Calculated properties

At the rev-vdW-DF2//r²SCAN+rVV10 level, the reaction Mo(CO)6 → Mo(CO)5* + CO* at a full inhibitor layer of pyridine (bound by pyridine → C5H4N* + ½ H2; 4.5 per nm²) on bare TiN(100) (1.78 nm² cell) (remark: not checked against measurements; from a constrained structure, not a true saddle; the inhibitors move aside, over an unknown barrier) shows a ΔE<sub>TS</sub> (vs. separated reactants) of 4.17 eV and a ΔE<sub>TS</sub>, inhibited minus uninhibited surface, each at its best site of 4.74 eV. At the transition-state theory on rev-vdW-DF2//r²SCAN+rVV10 level, the reaction [C6H6N]* + Si(OH)(OtBu)3 → OH* + [C6H6N]Si(OtBu)3* (Si(OH)(OtBu)3 = tris(tert-butoxy)(hydroxy)silane) at a full inhibitor layer of aniline (bound by aniline → C6H6N* + ½ H2; 2.6 per nm²), less one molecule per cell, on pristine Mo(110) (1.54 nm² supercell, gas pressure 10 Pa) (remark: not checked against measurements; the product can fall back, so it assumes a further step that takes 1 s; with estimated vibrations) shows a log10 of the net rate per site in s⁻¹ at 150 °C, ignoring competing reactions of -5.4, a log10 of the net rate per site in s⁻¹ at 250 °C, ignoring competing reactions of -6.3 and a log10 of the net rate per site in s⁻¹ at 350 °C, ignoring competing reactions of -7.9. At the transition-state theory on r²SCAN+rVV10 level, the reaction F* + MoOCl4 → MoOFCl4* (bound by one of its O in the place of that F) on amorphous SiO<sub>2</sub> slab terminated by 4.1 F per nm² (1.45 nm² supercell, gas pressure 10 Pa) (remark: this method missed its lab check on sticking probabilities; one patch of a glass that a learned potential made; the slab has a lower form; with estimated vibrations) shows a lg(A/s⁻¹) for the forward reaction of the adsorbed reactant, T = 250 °C of 12.1 and a decadic logarithm of the rate coefficient in s⁻¹ for reaction out of the adsorbed state at 250 °C of -1.6. At the r²SCAN+rVV10 level, the reaction Ru(dmbd)(CO)3 → Ru(dmbd)(CO)2* + CO (Ru(dmbd)(CO)3 = tricarbonyl(2,3-dimethylbutadiene)ruthenium) on NH<sub>2</sub>/OH/NH-terminated amorphous Si<sub>2</sub>N<sub>2</sub>O (1.7, 3.4 and 3.4 groups/nm², respectively) (1.18 nm² surface unit cell) (remark: this method missed its lab check on barriers; its edge-sharing tetrahedra may be unusually reactive; one patch of a glass that a learned potential made; the slab has a lower form) shows a barrier height measured from the adsorbed state of 1.70 eV and a ΔE<sub>TS</sub> (vs. separated reactants) of 0.86 eV. At the r²SCAN+rVV10 level, the reaction N-H* + Ru(tmm)(CO)3 → N-Ru(CO)3(tmm·H)* (Ru(tmm)(CO)3 = tricarbonyl(trimethylenemethane)ruthenium) at a full inhibitor layer of 1,2-ethanedithiol (bound by ethanedithiol + NH2* → C2H5S2* + NH3; 3.4 per nm²), less one molecule per cell, on a-Si<sub>3</sub>N<sub>4</sub> with 4.3 NH<sub>2</sub>/nm² and 4.3 NH/nm² (1.16 nm² surface unit cell) (remark: not checked against measurements; from a constrained structure, not a true saddle; its edge-sharing tetrahedra may be unusually reactive; one patch of a glass that a learned potential made; the reference layer relaxed to a lower form; the slab has a lower form; the true top may be higher) shows a ΔE<sub>TS</sub> (vs. separated reactants) of 0.56 eV and a ΔE<sub>TS</sub>, inhibited minus uninhibited surface, each at its best site of 0.19 eV. At the optB88-vdW//r²SCAN+rVV10 level, the reaction AlMe2(OiPr) → AlMe(OiPr)* + Me* (AlMe2(OiPr) = isopropoxodimethylaluminium) at a full inhibitor layer of aniline (bound by aniline → C6H6N* + ½ H2; 2.7 per nm²) on bare W(110) (1.48 nm² cell) (remark: not checked against measurements; an unconfirmed saddle; the inhibitors move aside, over an unknown barrier; the top may be a constrained point on the way into the layer) shows a ΔE<sub>TS</sub> (vs. separated reactants) of 0.00 eV, a barrier height measured from the adsorbed state of 1.31 eV and a ΔE<sub>TS</sub>, inhibited minus uninhibited surface, each at its best site of 2.54 eV. At the optB88-vdW//r²SCAN+rVV10 level, the reaction MoH(C5H5)2* + H2 → MoH2(C5H5)2* + H* (with that H on an atom that held the fragment) on amorphous HfO2 with 6.7 OH per nm², carrying the product of O-H* + MoCp2H2 → O-MoH(C5H5)2* + H2 (1.19 nm² cell) (remark: not checked against measurements; a product has no bond to the surface, and might desorb; one patch of a glass that a learned potential made; other bonds change too) shows an energy change of reaction from isolated reactants to adsorbed products of -0.88 eV. According to transition-state theory on ωB97M-V//r²SCAN+rVV10, the reaction O-H* + Hf(MeCp)2Me(OMe) → O-Hf(MeCp)2Me* + MeOH (Hf(MeCp)2Me(OMe) = methoxo(methyl)bis(methylcyclopentadienyl)hafnium) on OH-terminated amorphous InGaZnO<sub>4</sub> (6.9 OH nm⁻²) (1.16 nm² supercell, gas pressure 10 Pa) (remark: not checked against measurements; one patch of a glass that a learned potential made; the slab has a lower form; with estimated vibrations) has a k<sub>B</sub> T² d ln k<sub>des</sub>/dT for the gaseous product at 250 °C of 1.12 eV and a log10 of the desorption rate constant of the gaseous product in s⁻¹ at 250 °C of 6.3. At the transition-state theory on ωB97M-V//r²SCAN+rVV10 level, (1,3-cyclohexadiene)(p-cymene)ruthenium adsorbed on hydroxylated m-ZrO<sub>2</sub>(-111) slab carrying 4.5 bridging OH per nm² (1.33 nm² supercell, gas pressure 10 Pa) (remark: not checked against measurements) shows a lg θ<sub>eq</sub> for molecular adsorption at 250 °C, with no reactions considered of -2.7. At the HSE06-D3(BJ)//r²SCAN+rVV10 level, the reaction O-H* + HfCp(NMe2)3 → O-Hf(NMe2)3* + CpH (with further changes of bonds; HfCp(NMe2)3 = (cyclopentadienyl)tris(dimethylamido)hafnium) on hydroxylated rutile SnO2(110), with 4.7 terminal OH and 4.7 bridging OH per nm² (1.29 nm² cell) (remark: r2SCAN+rVV10 missed its lab check on barriers; a higher saddle may lie on the way; a lower path may exist; sensitive to the slab's thickness) shows a ΔE<sub>TS</sub> (vs. separated reactants) of 0.03 eV. At the optB88-vdW//r²SCAN+rVV10 level, tetrakis(dimethylamido)hafnium adsorbed on a full inhibitor layer of p-toluidine (bound by toluidine → C7H8N* + ½ H2; 1.9 per nm²), less one molecule per cell, on pristine Ru(0001) (1.57 nm² surface unit cell) (remark: not checked against measurements) shows an E<sub>ads</sub> of the molecule (negative = bound) of -1.92 eV. According to optB88-vdW//r²SCAN+rVV10, the reaction Si-H* + HfCp(NMe2)3 → Si-Hf(C5H5)(NMe2)2* + HNMe2 (HfCp(NMe2)3 = (cyclopentadienyl)tris(dimethylamido)hafnium) on Si(110), with one H on each top Si atom (1.25 nm² cell) (remark: not checked against measurements) has an overall reaction energy, separated reactants to separated products of 0.08 eV. According to transition-state theory on r²SCAN+rVV10, the reaction [C5H14NSi]* + HfCl4 → Cl* + [C5H14NSi]HfCl3* at a full inhibitor layer of (dimethylamino)trimethylsilane (bound by SiMe3(NMe2) → SiC5H14N* + ½ H2; 2.0 per nm²) on pristine Rh(111) (0.99 nm² supercell, gas pressure 10 Pa) (remark: not checked against measurements; r2SCAN+rVV10's magnetism here may be an artefact; the product can fall back, so it assumes a further step that takes 1 s; with estimated vibrations) has a log10 of the net rate per site in s⁻¹ at 150 °C, ignoring competing reactions of -13.2, a log10 of the net rate per site in s⁻¹ at 250 °C, ignoring competing reactions of -13.1 and a log10 of the net rate per site in s⁻¹ at 350 °C, ignoring competing reactions of -13.0. At the HSE06-D3(BJ)//r²SCAN+rVV10 level, the reaction O-H* + Hf(MeCp)2Me2 → O-Hf(MeCp)Me2* + MeCpH (Hf(MeCp)2Me2 = dimethylbis(methylcyclopentadienyl)hafnium) on amorphous MoO<sub>3</sub> with 4.1 OH/nm² (model of the native oxide on Mo) (1.46 nm² surface unit cell) (remark: not checked against measurements; one patch of a glass that a learned potential made) shows an overall reaction energy, separated reactants to separated products of -0.83 eV. At the r²SCAN+rVV10 level, the reaction Ru(EtCp)2 → Ru(EtCp)* + EtCp* (Ru(EtCp)2 = bis(ethylcyclopentadienyl)ruthenium) on wurtzite ZnO(0001) surface hydroxylated with 5.6 OH/nm² at bridging sites (1.08 nm² surface unit cell) (remark: the polar slab has an unscreened field) shows a d_Ru-O (new bond, product state) of 2.09 angstrom and a d_C-Zn (new bond, product state) of 2.26 angstrom. According to transition-state theory on r²SCAN+rVV10, the reaction F* + Hf(MeCp)2Me(OMe) → Me* + Hf(MeCp)2F(OMe) (Hf(MeCp)2Me(OMe) = methoxo(methyl)bis(methylcyclopentadienyl)hafnium) on amorphous Al<sub>2</sub>O<sub>3</sub> slab terminated by 7.2 F per nm² (2.22 nm² supercell, gas pressure 10 Pa) (remark: this method missed its lab check on sticking probabilities; a lower path may exist; an unconfirmed saddle; one patch of a glass that a learned potential made; the slab has a lower form; with estimated vibrations) has a lg(A/s⁻¹) for the forward reaction of the adsorbed reactant, T = 250 °C of 12.1 and a decadic logarithm of the rate coefficient in s⁻¹ for reaction out of the adsorbed state at 250 °C of -2.8. At the optB88-vdW//r²SCAN+rVV10 level, the reaction [C2H3O2]* + CoCp2 → C5H5* + [C2H3O2]Co(C5H5)* (CoCp2 = bis(cyclopentadienyl)cobalt) at a full inhibitor layer of acetic acid (bound by AcOH → C2H3O2* + ½ H2; 6.8 per nm²), less one molecule per cell, on pristine Co(0001) (1.47 nm² surface unit cell) (remark: not checked against measurements; an unconfirmed saddle; its electronic state is in doubt) shows a barrier height measured from the adsorbed state of 1.81 eV. According to transition-state theory on HSE06-D3(BJ)//r²SCAN+rVV10, the reaction O-H* + Ru(PhEt)(Et-chd) → O-Ru(PhEt)(Et-chd·H)* (Ru(PhEt)(Et-chd) = (1-ethyl-1,4-cyclohexadiene)(ethylbenzene)ruthenium) on wurtzite CoO(0001) with 5.7 bridging OH per nm² (a model of native cobalt oxide) (1.40 nm² supercell, gas pressure 10 Pa) (remark: r2SCAN+rVV10 missed its lab check on sticking probabilities; a lower path may exist; crowded by its periodic images; the product can fall back, so it assumes a further step that takes 1 s; with estimated vibrations) has a log10 of the net rate per site in s⁻¹ at 150 °C, ignoring competing reactions of -12.5, a log10 of the net rate per site in s⁻¹ at 250 °C, ignoring competing reactions of -12.7, a log10 of the net rate per site in s⁻¹ at 350 °C, ignoring competing reactions of -12.9 and a log10 of the net rate per site in s⁻¹ at 450 °C, ignoring competing reactions of -13.0. At the transition-state theory on rev-vdW-DF2//r²SCAN+rVV10 level, bis(ethylcyclopentadienyl)ruthenium adsorbed on a full inhibitor layer of (dimethylamino)trimethylsilane (bound by SiMe3(NMe2) → SiC5H14N* + ½ H2; 1.9 per nm²) on pristine Cu(110) (1.08 nm² surface unit cell) (remark: not checked against measurements; with estimated vibrations) shows an activation energy of non-dissociative desorption at 250 °C (Arrhenius) of 0.58 eV, a log10 of the molecular desorption rate constant in s⁻¹ at 150 °C of 11.3 and a log10 of the molecular desorption rate constant in s⁻¹ at 250 °C of 12.6. At the ωB97M-V//r²SCAN+rVV10 level, (cyclopentadienyl)tris(dimethylamido)hafnium adsorbed on 4H-SiC(0001), with one H on each top Si atom (0.98 nm² cell) (remark: not checked against measurements; on the hexagonally stacked one of this polytype's two terraces) shows an E<sub>ads</sub> of the molecule (negative = bound) of -0.78 eV. According to r²SCAN+rVV10, the reaction MoCp2H2 → MoH(C5H5)2* + H* (MoCp2H2 = bis(cyclopentadienyl)dihydridomolybdenum) on OH-terminated amorphous Ta<sub>2</sub>O<sub>5</sub> (4.7 OH nm⁻²) (1.27 nm² surface unit cell) (remark: not checked against measurements; one patch of a glass that a learned potential made; the slab has a lower form) has an energy change of reaction from isolated reactants to adsorbed products of -0.29 eV. At the r²SCAN+rVV10 level, the reaction O-[C3H9Si]* + Ru(EtCp)2 → O-Ru(EtCp)* + [C3H9Si]EtCp (Ru(EtCp)2 = bis(ethylcyclopentadienyl)ruthenium) at a full inhibitor layer of (dimethylamino)trimethylsilane (bound by SiMe3(NMe2) + H* → SiC3H9* + C2H7N; 3.3 per nm²) on Si0.5Ge0.5(100), with OH on each dimer's Si and H on its Ge, on alternate sides of the row (1.22 nm² cell) (remark: not checked against measurements; from a constrained structure, not a true saddle; one random arrangement of the alloy) shows a ΔE<sub>TS</sub> (vs. separated reactants) of 6.13 eV and a barrier height measured from the adsorbed state of 6.70 eV.